Computed values

## Al₄MoTi (I4̄m2), neutral V_Al (next to 8 Al and 4 Mo), 48 atoms per supercell, pure elements as reference
PBEsol results
remark: doubtful: it relaxed to a cell whose proportions differ from the given one's by over 8%
ΔEf: 1.50 eV

## ordered In₀.₅Ga₀.₅Sb (Pmc2₁)
PBEsol results
remark: without LO-TO splitting
highest Γ-point phonon frequency: 209 cm-1

## OSc₆Sn₂ (P3̄m1), neutral Sc_Sn, 27-atom host supercell
HSE06 results
mean density of states in a window of roughly ±0.4 eV centred on EF: 0.746 states/eV per atom

## BaCu2S2 (Pnma), (001) surface, 20.4 Å film
LDA results
remark: doubtful: it includes the strain energy of another functional's geometry
surface energy: 0.98 J/m2

## BeS₃Zn₂(0 1 0) (Imm2), 16.5 Å thin film
r2SCAN+D3(BJ)-ATM results
CBM depth below vacuum: 2.94 eV

## ordered W₀.₇₅Mo₀.₂₅Se₁.₇₅Te₀.₂₅ (Pm), Cl_Se (site 5 of 7), 1 of 28 replaced
SG4 results
remark: doubtful: it includes the strain energy of another functional's geometry
substitution energy: 1.30 eV

## Al₂B₃N₆Sc (Cm), neutral V_B (site 2 of 3), 36 atoms per supercell, pure elements as reference
optB86b-vdW results
remark: doubtful: it includes the strain energy of another functional's geometry
ΔEf: 4.66 eV

## ordered AlP₀.₄Sb₀.₆ (Imm2)
sX-LDA results
calculated band gap Eg: 0.77 eV